{"compound": "CsRbSe", "space_group": "Pnma", "method": "r2SCAN+rVV10", "shear modulus μ [GPa]": 7, "modulus of elasticity [GPa]": 19}